r2SCAN and r2SCAN+rVV10 predicts that SrMo2O5(SeO3)2 (P-1) has an εs of 11.0.

r2SCAN and r2SCAN+rVV10 predicts that Ba3Sb2S7 (C2/c) has an εs of 11.2.

r2SCAN and r2SCAN+rVV10 predicts that Sn3As4 (P-43m) has an εs of 17.2.

DFT (r2SCAN) predicts that chalcopyrite ZnSiAs2 (I-42d) has an εs of 12.6.